Relaxed structures from a DFT study of interstitial H at the perfect basal screw dislocation in GaN (P63mc)

They can include metastable forms and reference structures, such as a clean host or a free molecule. Learned potentials proposed many of the starting structures, and made any amorphous part.

The defect in the perfect supercell (Ga288HN288, charge -1), relaxed in r2SCAN:
577
Lattice="16.5425 -15.5511 0 16.5425 15.5511 0 0 0 12.7345" pbc="T T T"
Ga 14.705 -12.962 0
N 20.224 -11.002 -0.001
Ga 18.382 -10.372 -0.001
N 18.383 -8.416 -0.001
N 23.899 -8.416 0
Ga 14.705 -7.78 -0.001
Ga 20.221 -7.78 -0.001
N 14.705 -5.826 -0.001
N 20.221 -5.825 0
N 25.737 -5.824 0.001
Ga 12.866 -5.189 -0.001
Ga 18.382 -5.189 0
Ga 23.9 -5.186 0
N 18.382 -3.236 -0.001
N 23.897 -3.233 0
Ga 3.654 -2.594 0.011
Ga 14.705 -2.599 -0.001
Ga 20.221 -2.597 0
Ga 25.739 -2.595 0.003
N 9.194 -0.642 -0.001
N 14.706 -0.646 -0.001
N 20.219 -0.645 -0.001
N 31.247 -0.645 0.001
Ga 7.353 -0.003 -0.001
Ga 12.867 -0.007 -0.001
Ga 18.381 -0.007 -0.001
Ga 29.413 -0.006 0.003
N 12.868 1.945 -0.001
N 7.356 1.951 -0.001
N 29.407 1.953 -0.001
Ga 9.193 2.588 -0.001
N 9.194 4.541 0
Ga 7.356 5.181 -0.001
Ga 12.866 5.176 -0.001
N 12.862 7.124 -0.001
Ga 9.195 7.774 0
Ga 20.213 7.777 0
N 20.213 9.728 0.001
Ga 18.369 10.389 0.015
N 18.36 12.336 0.032
N 15.581 12.246 1.517
N 15.622 -13.588 1.589
Ga 17.465 -12.966 1.588
N 11.944 -11.002 1.588
N 17.463 -11.005 1.59
Ga 15.624 -10.374 1.591
Ga 21.142 -10.369 1.592
N 10.107 -8.415 1.591
N 15.624 -8.417 1.591
N 21.142 -8.415 1.591
Ga 11.946 -7.78 1.591
Ga 17.463 -7.782 1.591
Ga 22.98 -7.778 1.591
N 6.437 -5.827 1.589
N 11.947 -5.826 1.591
N 17.463 -5.827 1.591
N 22.979 -5.825 1.592
Ga 10.108 -5.188 1.591
Ga 15.624 -5.19 1.591
Ga 21.141 -5.188 1.591
Ga 26.663 -5.183 1.593
N 4.615 -3.235 1.582
N 10.111 -3.234 1.59
N 15.625 -3.237 1.591
N 21.14 -3.235 1.591
N 26.66 -3.23 1.593
Ga 6.438 -2.594 1.587
Ga 11.948 -2.598 1.591
Ga 17.463 -2.599 1.591
Ga 22.979 -2.596 1.592
Ga 28.514 -2.594 1.604
N 0.944 -0.584 1.55
N 6.437 -0.639 1.591
N 11.949 -0.645 1.591
N 17.462 -0.646 1.591
N 22.975 -0.643 1.591
N 28.479 -0.637 1.587
Ga 4.591 -0.006 1.592
Ga 10.11 -0.005 1.591
Ga 15.624 -0.008 1.591
Ga 21.138 -0.006 1.591
Ga 26.649 -0.004 1.588
Ga 32.172 -0.001 1.601
N 10.111 1.948 1.591
N 15.624 1.944 1.591
N 21.137 1.947 1.59
N 4.599 1.953 1.591
N 26.646 1.953 1.589
Ga 6.434 2.588 1.591
Ga 11.949 2.585 1.591
Ga 17.462 2.583 1.591
Ga 22.975 2.587 1.591
Ga 28.485 2.594 1.588
N 6.437 4.543 1.591
N 11.949 4.535 1.591
N 17.463 4.533 1.59
N 22.976 4.539 1.59
Ga 10.113 5.181 1.591
Ga 15.624 5.173 1.59
Ga 21.137 5.177 1.589
Ga 26.649 5.182 1.59
N 10.113 7.134 1.591
N 15.623 7.119 1.588
N 21.139 7.125 1.586
Ga 11.954 7.776 1.594
Ga 17.462 7.763 1.59
Ga 22.973 7.772 1.59
N 11.954 9.727 1.595
N 17.462 9.702 1.591
Ga 15.617 10.335 1.578
Ga 21.137 10.364 1.592
Ga 17.4 12.989 1.697
N 18.385 -13.588 3.183
Ga 14.7 -12.966 3.183
N 14.702 -11.005 3.183
N 20.223 -11.005 3.183
Ga 12.865 -10.372 3.183
Ga 18.382 -10.373 3.183
N 12.865 -8.416 3.183
N 18.383 -8.416 3.183
N 23.899 -8.417 3.183
Ga 9.187 -7.778 3.183
Ga 14.704 -7.782 3.183
Ga 20.221 -7.78 3.183
N 9.191 -5.825 3.183
N 14.705 -5.827 3.183
N 20.221 -5.825 3.183
N 25.737 -5.824 3.183
Ga 7.35 -5.186 3.183
Ga 12.866 -5.189 3.183
Ga 18.382 -5.19 3.183
Ga 23.901 -5.186 3.183
N 7.358 -3.233 3.183
N 12.868 -3.236 3.183
N 18.382 -3.236 3.183
N 23.898 -3.233 3.183
N 29.45 -3.215 3.183
Ga 3.698 -2.609 3.183
Ga 9.191 -2.596 3.183
Ga 14.705 -2.599 3.183
Ga 20.221 -2.598 3.183
Ga 25.741 -2.594 3.183
N 3.677 -0.646 3.183
N 9.193 -0.643 3.183
N 14.706 -0.646 3.183
N 20.219 -0.645 3.183
N 25.73 -0.64 3.183
N 31.198 -0.583 3.183
Ga 1.828 -0.001 3.183
Ga 7.353 -0.004 3.183
Ga 12.867 -0.007 3.183
Ga 18.381 -0.008 3.183
Ga 23.895 -0.004 3.183
Ga 29.387 0.014 3.183
N 12.868 1.944 3.183
N 18.381 1.944 3.183
N 23.892 1.949 3.183
N 7.356 1.951 3.183
N 29.393 1.973 3.183
Ga 3.677 2.589 3.183
Ga 9.192 2.588 3.183
Ga 14.705 2.583 3.183
Ga 20.219 2.585 3.183
Ga 25.732 2.589 3.183
N 9.194 4.541 3.183
N 14.705 4.532 3.183
N 20.221 4.536 3.183
N 25.731 4.543 3.183
Ga 7.356 5.181 3.183
Ga 12.868 5.175 3.183
Ga 18.381 5.173 3.183
Ga 23.893 5.18 3.183
N 12.866 7.123 3.183
N 18.384 7.12 3.183
N 23.893 7.132 3.183
Ga 9.196 7.775 3.183
Ga 14.705 7.762 3.183
Ga 20.224 7.759 3.183
N 14.707 9.701 3.183
N 20.24 9.698 3.183
Ga 18.395 10.336 3.183
Ga 12.89 10.388 3.183
N 18.468 12.247 3.182
Ga 14.832 12.99 3.183
H 16.543 13.615 3.183
Ga 17.399 12.989 4.667
N 15.622 -13.588 4.777
Ga 17.465 -12.966 4.778
N 11.944 -11.002 4.777
N 17.463 -11.005 4.776
Ga 15.624 -10.374 4.774
Ga 21.142 -10.369 4.774
N 10.107 -8.415 4.775
N 15.624 -8.417 4.775
N 21.142 -8.415 4.774
Ga 11.946 -7.78 4.775
Ga 17.463 -7.782 4.774
Ga 22.98 -7.778 4.774
N 6.437 -5.827 4.776
N 11.947 -5.826 4.775
N 17.463 -5.827 4.774
N 22.979 -5.825 4.774
Ga 10.108 -5.188 4.775
Ga 15.624 -5.19 4.774
Ga 21.141 -5.188 4.774
Ga 26.663 -5.183 4.773
N 4.615 -3.235 4.783
N 10.111 -3.234 4.775
N 15.625 -3.237 4.775
N 21.14 -3.235 4.774
N 26.66 -3.23 4.773
Ga 6.438 -2.594 4.779
Ga 11.948 -2.598 4.775
Ga 17.463 -2.599 4.774
Ga 22.979 -2.596 4.774
Ga 28.514 -2.594 4.762
N 0.944 -0.583 4.816
N 6.437 -0.639 4.775
N 11.949 -0.645 4.775
N 17.462 -0.646 4.775
N 22.975 -0.643 4.775
N 28.479 -0.637 4.779
Ga 4.591 -0.006 4.773
Ga 10.11 -0.005 4.774
Ga 15.624 -0.008 4.775
Ga 21.138 -0.006 4.775
Ga 26.649 -0.004 4.777
Ga 32.172 -0.001 4.765
N 10.111 1.948 4.774
N 15.624 1.944 4.775
N 21.137 1.947 4.775
N 4.599 1.953 4.775
N 26.646 1.953 4.776
Ga 6.434 2.588 4.774
Ga 11.949 2.585 4.774
Ga 17.462 2.583 4.775
Ga 22.975 2.587 4.775
Ga 28.485 2.594 4.777
N 6.437 4.543 4.774
N 11.949 4.535 4.774
N 17.463 4.533 4.776
N 22.976 4.539 4.775
Ga 10.113 5.181 4.774
Ga 15.624 5.173 4.775
Ga 21.137 5.177 4.777
Ga 26.649 5.182 4.775
N 10.113 7.134 4.774
N 15.623 7.119 4.777
N 21.139 7.125 4.78
Ga 11.954 7.776 4.772
Ga 17.462 7.762 4.776
Ga 22.973 7.773 4.775
N 11.954 9.727 4.771
N 17.462 9.702 4.774
Ga 15.617 10.335 4.788
Ga 21.137 10.364 4.774
N 15.58 12.245 4.848
N 18.36 12.336 6.333
N 18.39 -13.578 6.378
Ga 14.705 -12.962 6.366
N 14.703 -11.004 6.368
N 20.224 -11.002 6.367
Ga 12.866 -10.369 6.367
Ga 18.382 -10.372 6.366
N 12.865 -8.415 6.367
N 18.383 -8.416 6.367
N 23.899 -8.416 6.366
Ga 9.188 -7.778 6.367
Ga 14.705 -7.78 6.366
Ga 20.221 -7.78 6.366
N 9.19 -5.825 6.367
N 14.705 -5.826 6.367
N 20.221 -5.825 6.366
N 25.737 -5.824 6.364
Ga 7.35 -5.186 6.367
Ga 12.866 -5.189 6.367
Ga 18.383 -5.19 6.366
Ga 23.9 -5.186 6.365
N 7.358 -3.233 6.37
N 12.868 -3.236 6.367
N 18.382 -3.236 6.366
N 23.897 -3.233 6.365
N 29.392 -3.236 6.377
Ga 3.653 -2.593 6.355
Ga 9.192 -2.595 6.368
Ga 14.705 -2.599 6.367
Ga 20.221 -2.597 6.366
Ga 25.739 -2.595 6.363
N 3.687 -0.636 6.372
N 9.194 -0.642 6.367
N 14.706 -0.646 6.367
N 20.219 -0.645 6.367
N 25.728 -0.641 6.369
N 31.247 -0.645 6.365
Ga 1.85 0.014 6.385
Ga 7.353 -0.003 6.366
Ga 12.867 -0.007 6.366
Ga 18.381 -0.007 6.367
Ga 23.894 -0.004 6.367
Ga 29.413 -0.006 6.363
N 12.868 1.945 6.367
N 18.381 1.944 6.367
N 23.892 1.95 6.368
N 7.356 1.951 6.367
N 29.407 1.953 6.366
Ga 3.682 2.594 6.368
Ga 9.193 2.588 6.366
Ga 14.705 2.584 6.367
Ga 20.218 2.585 6.367
Ga 25.73 2.589 6.367
N 9.194 4.541 6.366
N 14.705 4.534 6.368
N 20.219 4.536 6.368
N 25.73 4.543 6.367
Ga 7.356 5.181 6.366
Ga 12.866 5.175 6.366
Ga 18.381 5.176 6.368
Ga 23.892 5.181 6.367
N 12.862 7.124 6.367
N 18.381 7.124 6.369
N 23.894 7.134 6.368
Ga 9.195 7.774 6.365
Ga 14.703 7.758 6.372
Ga 20.213 7.778 6.365
N 14.695 9.697 6.383
N 20.213 9.728 6.364
Ga 12.869 10.364 6.368
Ga 18.369 10.389 6.351
Ga 14.694 12.942 6.383
Ga 17.461 12.957 7.938
N 15.624 -13.597 7.958
Ga 17.463 -12.957 7.961
N 11.945 -11.008 7.959
N 17.461 -11.001 7.96
Ga 15.623 -10.37 7.959
Ga 21.142 -10.369 7.959
N 10.108 -8.416 7.959
N 15.624 -8.415 7.959
N 21.141 -8.415 7.958
Ga 11.946 -7.779 7.959
Ga 17.463 -7.78 7.958
Ga 22.98 -7.778 7.958
N 6.429 -5.823 7.958
N 11.947 -5.825 7.959
N 17.463 -5.826 7.958
N 22.978 -5.825 7.957
Ga 10.107 -5.187 7.959
Ga 15.624 -5.189 7.958
Ga 21.141 -5.188 7.957
Ga 26.654 -5.186 7.959
N 4.588 -3.229 7.954
N 10.111 -3.234 7.96
N 15.625 -3.236 7.958
N 21.139 -3.235 7.957
N 26.644 -3.233 7.961
Ga 6.425 -2.595 7.957
Ga 11.948 -2.597 7.959
Ga 17.463 -2.599 7.958
Ga 22.978 -2.596 7.957
Ga 28.484 -2.594 7.96
N 0.921 -0.636 7.965
N 6.44 -0.641 7.959
N 11.95 -0.645 7.958
N 17.462 -0.646 7.958
N 22.974 -0.643 7.959
N 28.487 -0.639 7.959
Ga 4.6 -0.003 7.959
Ga 10.111 -0.005 7.958
Ga 15.624 -0.007 7.958
Ga 21.137 -0.005 7.959
Ga 26.652 -0.003 7.958
Ga 32.168 -0.006 7.954
N 10.112 1.948 7.958
N 15.625 1.944 7.958
N 21.136 1.947 7.959
N 4.602 1.954 7.96
N 26.649 1.952 7.958
Ga 6.437 2.589 7.959
Ga 11.949 2.586 7.958
Ga 17.462 2.585 7.959
Ga 22.974 2.589 7.959
Ga 28.49 2.588 7.958
N 6.438 4.544 7.958
N 11.949 4.537 7.959
N 17.463 4.535 7.96
N 22.973 4.542 7.959
Ga 10.112 5.18 7.958
Ga 15.626 5.175 7.96
Ga 21.135 5.183 7.958
Ga 26.65 5.181 7.959
N 10.11 7.132 7.958
N 15.627 7.123 7.962
N 21.135 7.134 7.958
Ga 11.95 7.772 7.958
Ga 17.462 7.778 7.956
Ga 22.971 7.776 7.958
N 11.944 9.722 7.96
N 17.463 9.729 7.954
Ga 15.622 10.365 7.958
Ga 21.129 10.371 7.955
N 15.621 12.316 7.972
N 7.349 -3.232 9.55
Ga 3.669 -2.593 9.55
Ga 9.187 -2.596 9.55
Ga 3.678 2.589 9.55
N 20.216 9.728 9.55
Ga 18.375 10.373 9.55
N 18.375 12.324 9.55
N 18.384 -13.596 9.55
Ga 14.706 -12.965 9.55
N 14.703 -11.007 9.55
N 20.222 -11.005 9.55
Ga 12.866 -10.372 9.55
Ga 18.383 -10.368 9.55
N 12.866 -8.417 9.55
N 18.384 -8.413 9.55
N 23.897 -8.417 9.55
Ga 9.187 -7.778 9.55
Ga 14.704 -7.779 9.55
Ga 20.222 -7.778 9.55
N 9.187 -5.825 9.55
N 14.705 -5.825 9.55
N 20.221 -5.824 9.55
N 25.732 -5.826 9.55
Ga 7.346 -5.185 9.55
Ga 12.866 -5.188 9.55
Ga 18.383 -5.189 9.55
Ga 23.897 -5.187 9.55
N 12.868 -3.235 9.55
N 18.382 -3.236 9.55
N 23.891 -3.234 9.55
N 29.404 -3.233 9.55
Ga 14.706 -2.598 9.55
Ga 20.221 -2.598 9.55
Ga 25.729 -2.594 9.55
N 3.68 -0.637 9.55
N 9.195 -0.643 9.55
N 14.706 -0.646 9.55
N 20.218 -0.645 9.55
N 25.73 -0.64 9.55
N 31.246 -0.637 9.55
Ga 1.836 -0.004 9.55
Ga 7.356 -0.004 9.55
Ga 12.868 -0.007 9.55
Ga 18.381 -0.007 9.55
Ga 23.894 -0.003 9.55
Ga 29.41 -0.003 9.55
N 12.868 1.945 9.55
N 18.381 1.945 9.55
N 7.358 1.951 9.55
N 23.892 1.951 9.55
N 29.407 1.953 9.55
Ga 9.193 2.588 9.55
Ga 14.706 2.584 9.55
Ga 20.218 2.589 9.55
Ga 25.732 2.589 9.55
N 9.194 4.541 9.55
N 14.705 4.534 9.55
N 20.217 4.541 9.55
N 25.73 4.543 9.55
Ga 7.356 5.181 9.55
Ga 12.869 5.178 9.55
Ga 18.379 5.183 9.55
Ga 23.892 5.182 9.55
N 12.868 7.129 9.55
N 18.379 7.134 9.55
N 23.892 7.135 9.55
Ga 9.193 7.773 9.55
Ga 14.707 7.771 9.55
Ga 20.215 7.778 9.55
N 14.703 9.72 9.55
Ga 12.868 10.365 9.55
Ga 14.705 12.958 9.55
N 15.624 -13.597 11.142
Ga 17.463 -12.957 11.139
N 11.945 -11.008 11.141
N 17.462 -11.001 11.14
Ga 15.623 -10.37 11.141
Ga 21.142 -10.369 11.141
N 10.108 -8.416 11.141
N 15.624 -8.415 11.141
N 21.141 -8.415 11.142
Ga 11.946 -7.779 11.141
Ga 17.463 -7.78 11.142
Ga 22.98 -7.778 11.142
N 6.429 -5.823 11.142
N 11.947 -5.825 11.141
N 17.463 -5.826 11.142
N 22.978 -5.825 11.143
Ga 10.107 -5.187 11.141
Ga 15.624 -5.189 11.142
Ga 21.141 -5.188 11.143
Ga 26.654 -5.186 11.142
N 4.589 -3.229 11.146
N 10.111 -3.234 11.14
N 15.625 -3.236 11.142
N 21.139 -3.235 11.143
N 26.644 -3.233 11.139
Ga 6.426 -2.595 11.143
Ga 11.948 -2.597 11.141
Ga 17.463 -2.599 11.142
Ga 22.978 -2.596 11.143
Ga 28.484 -2.594 11.14
N 0.921 -0.636 11.136
N 6.44 -0.641 11.14
N 11.95 -0.645 11.142
N 17.462 -0.646 11.142
N 22.974 -0.643 11.141
N 28.487 -0.639 11.141
Ga 4.6 -0.003 11.141
Ga 10.111 -0.005 11.142
Ga 15.625 -0.007 11.142
Ga 21.137 -0.005 11.141
Ga 26.652 -0.003 11.142
Ga 32.168 -0.006 11.146
N 10.112 1.948 11.142
N 15.625 1.944 11.142
N 21.136 1.947 11.141
N 4.602 1.954 11.14
N 26.649 1.952 11.142
Ga 6.437 2.589 11.141
Ga 11.949 2.586 11.142
Ga 17.462 2.585 11.141
Ga 22.974 2.589 11.141
Ga 28.49 2.588 11.142
N 6.438 4.544 11.142
N 11.949 4.537 11.141
N 17.463 4.535 11.14
N 22.973 4.542 11.141
Ga 10.112 5.18 11.142
Ga 15.626 5.176 11.14
Ga 21.135 5.183 11.142
Ga 26.65 5.181 11.141
N 10.11 7.132 11.142
N 15.627 7.123 11.138
N 21.135 7.134 11.142
Ga 11.95 7.772 11.142
Ga 17.462 7.778 11.144
Ga 22.971 7.776 11.142
N 11.944 9.723 11.14
N 17.463 9.729 11.146
Ga 15.622 10.364 11.142
Ga 21.129 10.371 11.145
N 15.621 12.315 11.128
Ga 17.461 12.957 11.161
N 18.39 -13.578 12.723
N 14.703 -11.004 12.732
Ga 12.866 -10.369 12.732
N 12.865 -8.415 12.733
Ga 9.188 -7.778 12.733
N 9.19 -5.825 12.732
Ga 7.35 -5.186 12.733
N 7.358 -3.233 12.729
N 12.868 -3.236 12.733
N 29.392 -3.236 12.723
Ga 9.192 -2.595 12.732
N 3.687 -0.636 12.728
N 25.728 -0.641 12.731
Ga 1.85 0.014 12.716
Ga 23.894 -0.004 12.733
N 18.381 1.944 12.733
N 23.892 1.95 12.732
Ga 3.682 2.594 12.732
Ga 14.706 2.584 12.733
Ga 20.218 2.585 12.733
Ga 25.73 2.589 12.733
N 14.705 4.534 12.732
N 20.219 4.536 12.732
N 25.73 4.543 12.733
Ga 18.381 5.177 12.732
Ga 23.892 5.181 12.733
N 18.381 7.124 12.731
N 23.894 7.134 12.732
Ga 14.703 7.758 12.728
N 14.695 9.697 12.717
Ga 12.869 10.364 12.732
Ga 14.694 12.942 12.717
